DFT results

r2SCAN gives Ba at the K position (BaK) in elpasolite K$_2$LiAlH$_6$ (1-in-8 replacement) (remark: doubtful) a substitution energy E$_{sub}$ of 0.28 eV. PBEsol gives vanadium at the Ti position (site 2 of 2) in TiTaC$_2$ (P2/m) (1-in-6 replacement) a substitution energy E$_{sub}$ of 1.22 eV. HSE06 gives Cu at the Mn position (CuMn) (15-fold site) in Mn$_5$Si$_3$ (P6$_3$/mcm) (1-in-20 replacement) (remark: doubtful) a substitution energy E$_{sub}$ of -25.73 eV. HSE06 gives Hf at the Ta position (HfTa) in Ta$_2$Mo$_9$ (P$\bar{1}$) (1-in-6 replacement) (remark: doubtful: it includes the strain energy of another functional's geometry) a substitution energy E$_{sub}$ of 0.39 eV.